DFT results

[r²SCAN+rVV10] ThLi2I6 (No. 162): modulus of rigidity (G) = 11 GPa, Young's modulus E = 28 GPa
[r²SCAN] Ni2MgSi2 (No. 139): modulus of rigidity (G) = 31 GPa, Young's modulus E = 85 GPa
[r²SCAN] AuTmS2 (No. 166): modulus of rigidity (G) = 12 GPa, Young's modulus E = 35 GPa
[r²SCAN] Zr5Ge4 (No. 92): modulus of rigidity (G) = 78 GPa, Young's modulus E = 195 GPa
[r²SCAN+rVV10] Si4B2O11 (No. 2): modulus of rigidity (G) = 17 GPa, Young's modulus E = 44 GPa
[r²SCAN] Ru3Pb3O10 (No. 164): modulus of rigidity (G) = 86 GPa, Young's modulus E = 216 GPa
[r²SCAN] SnAlPt8Ge6 (No. 6): modulus of rigidity (G) = 61 GPa, Young's modulus E = 161 GPa
[r²SCAN] Bi2Pb2Ni (No. 100): modulus of rigidity (G) = 13 GPa, Young's modulus E = 36 GPa
[r²SCAN] NiCo3Ge6Te6 (R-3): modulus of rigidity (G) = 60 GPa, Young's modulus E = 146 GPa
[r²SCAN] Ga2BAs3 (No. 36): modulus of rigidity (G) = 65 GPa, Young's modulus E = 157 GPa
[PBEsol] half-Heusler SnAuSc (No. 216): modulus of rigidity (G) = 50 GPa, Young's modulus E = 128 GPa
[r²SCAN] NbMnLa2O6 (No. 14): modulus of rigidity (G) = 56 GPa, Young's modulus E = 151 GPa
[r²SCAN] Ir2W2C (No. 194): modulus of rigidity (G) = 183 GPa, Young's modulus E = 467 GPa
[r²SCAN] Ta3SiC2 (P63/mmc): modulus of rigidity (G) = 104 GPa, Young's modulus E = 276 GPa
[r²SCAN+rVV10] As6S5 (No. 1): modulus of rigidity (G) = 6 GPa, Young's modulus E = 17 GPa
[r²SCAN+rVV10] Al2In2CuF15 (No. 2): modulus of rigidity (G) = 42 GPa, Young's modulus E = 96 GPa
[PBEsol] Zr20Y17N40 (No. 166): modulus of rigidity (G) = 124 GPa, Young's modulus E = 309 GPa
[r²SCAN+rVV10] SrBeSi (P63/mmc): modulus of rigidity (G) = 51 GPa, Young's modulus E = 120 GPa
[r²SCAN] NaH2PO4 (No. 14): modulus of rigidity (G) = 20 GPa, Young's modulus E = 51 GPa
[r²SCAN+rVV10] Co2MoTiSi2 (No. 31): modulus of rigidity (G) = 132 GPa, Young's modulus E = 335 GPa
[r²SCAN+rVV10] MoPo2O7 (No. 31): modulus of rigidity (G) = 19 GPa, Young's modulus E = 48 GPa
[PBEsol] AuCu4La4Ba (No. 63): modulus of rigidity (G) = 9 GPa, Young's modulus E = 25 GPa
[r²SCAN] Ni5TiTe2 (No. 139): modulus of rigidity (G) = 30 GPa, Young's modulus E = 70 GPa
[r²SCAN] Ir2MnTi (No. 225): modulus of rigidity (G) = 106 GPa, Young's modulus E = 277 GPa
[r²SCAN+rVV10] Sn3HgSbAs (No. 11): modulus of rigidity (G) = 20 GPa, Young's modulus E = 52 GPa
[r²SCAN] Sc2BaOTe2 (No. 123): modulus of rigidity (G) = 13 GPa, Young's modulus E = 35 GPa
[r²SCAN+U] Cs3VMo2S6O24 (No. 147): modulus of rigidity (G) = 20 GPa, Young's modulus E = 48 GPa
[r²SCAN+rVV10] ReLa2O4Cl2 (No. 65): modulus of rigidity (G) = 24 GPa, Young's modulus E = 66 GPa
[r²SCAN] Al4W24BaGe2B24 (No. 111): modulus of rigidity (G) = 128 GPa, Young's modulus E = 315 GPa
[r²SCAN] Ga3NiCo2 (No. 164): modulus of rigidity (G) = 80 GPa, Young's modulus E = 209 GPa
[r²SCAN] HfMo2O8 (P213): modulus of rigidity (G) = 32 GPa, Young's modulus E = 87 GPa
[r²SCAN] Cu7VP4 (No. 215): modulus of rigidity (G) = 57 GPa, Young's modulus E = 150 GPa